Formula  Symmetry  Functional  Result
KIrO4  I41/amd  DFT-HSE06  largest atomic moment 0.58 μB; magnetisation 0.00 T; lead of parallel spins over the best other order -10 meV per magnetic atom
FeAuSi2  Cc  DFT-r2SCAN  largest atomic moment 0.52 μB; magnetisation 0.00 T; size of the spin polarisation at Fermi level 0.00 %; lead of parallel spins over the best other order -6 meV per magnetic atom